Calculated properties

compound & system & functional & remark & log k (base 10, k in s⁻¹) for the surface reaction from the adsorbed state at 250 °C \\
\hline
OH-terminated amorphous SiO2 (4.1 OH nm⁻²) & reaction O-H* + Si2H6 → O-SiH3* + SiH4, 1.45 nm² supercell, gas pressure 10 Pa & transition-state theory on optB88-vdW//r2SCAN+rVV10 & r2SCAN+rVV10 missed its lab check on sticking probabilities; a higher saddle may lie on the way; an unconfirmed saddle; one patch of a glass that a learned potential made; the slab has a lower form; with estimated vibrations & -6.3 \\